Crystal, Symmetry, System, Functional, Remark, Result, lab value
InGa2AlAs4, I-42m, "Sb substituting for As, 1 in 16", r2SCAN meta-GGA, -, lattice constant a 5.811 Å; lattice constant c 11.60 Å; mean distance from the doped site to its 4 nearest neighbours 2.640 Å; change in volume per atom 1.539 %, -
La2PbGe2, "P4/mbm, No. 127", -, MS-PBEl, -, volume 27 Å³ per atom, -
CaAu3Sn3, P21/m, "(010) surface, 9.4 Å film", HSE06 hybrid DFT, -, density of states within about 0.2 eV of the Fermi level 0.317 states/eV per atom, -
Rh2PtIn, "I4/mmm, No. 139", -, r2SCAN meta-GGA, -, volume 15 Å³ per atom, -
Zr2CoPt, "Pmc2_1, No. 26", -, SCAN, doubtful: it includes the strain energy of another functional's geometry, energy of formation -0.8 eV per atom, -
Hf2TiGeO8, "P2/m, No. 10", "neutral O vacancy (V(O)) (next to 1 Ge and 2 Hf), 24-atom cell, chemical potentials of the pure elements", DFT (PBEsol), -, defect formation energy 5.0 eV, -
CsKZnSn(010) surface, "Ama2, No. 40", 12.3 Å thin film, r2SCAN meta-GGA, -, mean distance to the nearest neighbour 3.090 Å; distance between the film's outermost nuclei 12.99 Å; shortest distance between two atoms 2.571 Å, -
SrHfIr2Al, I-4m2, "Zr substituting for Hf, 1 in 5", DFT (PBEsol), -, density of states within about 0.4 eV of the Fermi level 0.505 states/eV per atom, -
W2C, P-31m, "Cd substituting for W, 1 in 18", rev-vdW-DF2, -, density of states within about 0.4 eV of the Fermi level 0.491 states/eV per atom, -
V3CoNi2(110) surface, "P4/mmm, No. 123", 5.3 Å thin film, r²SCAN+rVV10, -, density of states within about 0.2 eV of the Fermi level 1.261 states/eV per atom, -
ZrTe2(010) surface, "C2/m, No. 12", 3.9 Å thin film, DFT (PBEsol), -, electron affinity 4.6 eV, -
Cd4Hg2S5Se, "P3m1, No. 156", "Al substitutional on Hg (Al(Hg)) (next to 1 S and 3 Se), 1/6 substitution", DFT-LDA, -, substitution energy -1.3 eV, -
CsNaMg2Sb2, "P4mm, No. 99", "neutral Na vacancy (V(Na)), 24-atom cell, chemical potentials of the pure elements", r²SCAN+D3(BJ)-ATM, -, defect formation energy 1.6 eV, -
TiNbTa8Mo2, "P-1, No. 2", -, r2SCAN meta-GGA, -, volume 18 Å³ per atom, -
CsAgS3, "C2/c, No. 15", "Br substitutional on S (Br(S)) (6-fold site), 1/24 substitution", r²SCAN+D4, -, calculated widest gap near the Fermi level 1.479 eV; calculated gap between filled and empty levels 0.000 eV, -
stannite Cu2ZnSiTe4, -, -, SG4, -, calculated widest gap near the Fermi level 0.227 eV; calculated gap between filled and empty levels 0.227 eV, "band gap = 1.47 eV (stannite, 300 K, direct)"